Computed values

| Crystal | System | Theory | Remark | Mo 3d5/2 core-level binding energy (CLBE, Fermi-level reference, aligned to one measured peak) [eV] | Molybdenum 3d5/2 core-electron binding energy shift (ΔCEBE) from the same level in the substrate [eV] |
|---|---|---|---|---|---|
| O(2×1)/Mo(110) with threefold-hollow adsorption at θ_O = 0.5 | surface Mo atom (bonded to O and 10 Mo, and to 2 O of the adsorbate; 1.1 Å below the adsorbate-free surface's top heavy atom; Mo-O 2.10 Å, Mo-Mo 2.64 to 3.19 Å, Mo-adsorbate O 2.13 to 2.34 Å) beside intact adsorbed hexafluoroacetylacetone (enol), surface coverage 0.89 nm⁻² | PBEsol ΔSCF on r2SCAN+rVV10 geometries | its lab check passed, but had no case like this; at best metastable, as a reacted form is lower | 228.39 | 0.50 |